With r2SCAN shifted to the HSE06 gap + spin-orbit coupling, we obtain for the strontium magnesium iodide SrMgI<sub>4</sub> (space group P2/m, #10) a n(0) of 1.97, an ε<sub>∞</sub> of 3.89, a 589 nm refractive index of 2.03, a long-wavelength Δn of 0.038, an optical birefringence at 589 nm of 0.045 and an Abbe's number of 22.
With r2SCAN+U shifted to the HSE06 gap, we obtain for CaMo2O4 (space group Cm) a n(0) of 2.23, an ε<sub>∞</sub> of 4.99, a 589 nm refractive index of 2.33, a long-wavelength Δn of 0.020, an optical birefringence at 589 nm of 0.036 and a direct absorption onset at α = 1 μm⁻¹ of 2.62 eV.